Calculated properties

compound, case, functional, Mn-L bond length (L bound through N) [Å], q_IAO of the central Mn [e], q(Mn) of the central atom from Bader analysis [e]
gaseous Mn(nacnac)2, "nacnac: N,N'-dimethyl-2,4-pentanediiminato", PBE0-D3(BJ), 2.069, 1.31, 1.41